DFT results

pristine (100) facet of TiN, one impact of a neutral 25 eV Kr atom, normal incidence, impact line 1.08 Å from a top N atom and 1.12 Å from a Ti atom 0.2 Å below the top, slab at 0 K
functional: r²SCAN molecular dynamics
remark: one trajectory, not a mean
Kr projectile depth at deepest penetration (from the topmost host atom, positive downward): -0.51 Å
minimum projectile–N separation during the impact: 2.05 Å
minimum projectile–Ti separation during the impact: 1.86 Å
maximum E_recoil over all Ti atoms of the slab: 6.07 eV
maximum E_recoil over all N atoms of the slab: 1.68 eV